With DFT (r2SCAN), we obtain for tetragonal BiCuMg$_{30}$O$_{32}$ (P4/mmm) a nearest neighbours (Mg–O) of 1.98 Å, a nearest neighbours (Cu–O) of 2.22 Å and a nearest neighbours (Bi–O) of 2.26 Å.

With r2SCAN+rVV10, we obtain for monoclinic Cu2 K2 Se4 U1 (C2/m, #12) a mean electron effective mass of 11.00 electron masses.

With r2SCAN+U, we obtain for RbCaPuCl6 (P-31c) a site moments (Pu) of 4.72 μB.

Calculations on monoclinic Li$_2$SrNpCl$_8$ (P2/m) with r2SCAN+rVV10 yield a nearest neighbours (Li–Cl) of 2.38 Å, a nearest neighbours (Np–Cl) of 2.56 Å and a nearest neighbours (Sr–Cl) of 2.79 Å.

With DFT (r2SCAN), we obtain for monoclinic Sc$_6$Ge$_2$AsSe$_3$ (C2/m) a nearest neighbours (Sc–Ge) of 2.67 Å, a nearest neighbours (Sc–As) of 2.70 Å and a nearest neighbours (Sc–Se) of 2.80 Å.

Calculations on hexagonal LaCo$_4$Cu (P$\bar{6}$m2) with DFT (r2SCAN) yield a permittivity at 633 nm (ε1) of -5.3 and a permittivity at 633 nm (ε2) of 22.

With DFT (r2SCAN), we obtain for Nb3N2 (R-3c) a bulk modulus of 287 GPa.

With DFT (r2SCAN), we obtain for monoclinic RhPt$_3$B$_2$ (C2/m) an interband ε2 (3 eV) of 15 and an interband ε2 (5 eV) of 9.5.

With r2SCAN+rVV10, we obtain for Ba6PN (C2/m) a mean Bader charge (Ba) of 0.64 e, a mean Bader charge (P) of -1.94 e and a mean Bader charge (N) of -1.87 e.

Calculations on hexagonal Y$_3$Mg$_3$RhPtCu (P$\bar{6}$) with DFT (r2SCAN) yield a reflectance (450 nm) of 54 %, a reflectance (550 nm) of 59 %, a reflectance (633 nm) of 61 % and a reflectance (650 nm) of 61 %.

With DFT (r2SCAN), we obtain for monoclinic RbAcPdO$_3$ (C2/m) a nearest neighbours (Pd–O) of 2.04 Å, a nearest neighbours (Ac–O) of 2.51 Å and a nearest neighbours (Rb–O) of 2.90 Å.

Calculations on orthorhombic ZrAu$_2$Zn$_8$ (Immm) with DFT (r2SCAN) yield a resistivity times mean free path along worst axis of 35.6 ×10⁻¹⁶ Ω m².